Computed values

| crystal | symmetry | theory | result |
|---|---|---|---|
| LuNiAs | F4̄3m, No. 216 | DFT-r2SCAN | shear modulus of elasticity 63 GPa; E 159 GPa |
| CaYAlTiO₆ | P2₁, No. 4 | DFT-HSE06 | calculated Eg^dir 5.10 eV; calculated band gap including spin-orbit coupling 5.08 eV |